{"compound": "clean (10-10)-oriented AlN surface", "system": "surface Al atom (bonded to 4 N, and to Zr of the adsorbate; 1.0 Å below the adsorbate-free surface's top heavy atom) beside reacted ZrCp(NMe2)3 (split into C9H17N2Zr (on Al and N) and C2H6N (on Al)), 0.59 nm⁻² coverage", "method": "r²SCAN ΔSCF on r²SCAN+rVV10 geometries", "remark": "its lab check passed, but had no case like this; other products may be lower", "Al 2p3/2 relative binding energy (substrate line set to zero) [eV]": 0.19, "initial-state Al 2p3/2 chemical shift referenced to the substrate signal [eV]": 0.27, "Al 2p3/2 final-state shift vs. the substrate line [eV]": -0.08}
{"compound": "hydroxyl-covered (0001) face of alpha-Al2O3 bearing 15.3 bridged OH groups per square nanometre", "system": "Al atom (bonded to 3 Cl, and to 3 O of the surface) of intact adsorbed Al2Cl6, 0.73 nm⁻² coverage", "method": "r²SCAN ΔSCF on r²SCAN+rVV10 geometries", "remark": "not checked against measurements; partly dissociated, with a bond stretched by over 18%", "Al 2p3/2 chemical shift referenced to the aluminum atom bonded to 4 Cl in the free Al2Cl6 molecule [eV]": -3.52, "initial-state term of ΔE_B(Al 2p3/2) relative to Al attached to 4 Cl in Al2Cl6 gas [eV]": -2.67, "Al 2p3/2 core-level shift minus its initial-state part, relative to Al bonded to 4 Cl in gas-phase Al2Cl6 [eV]": -0.85}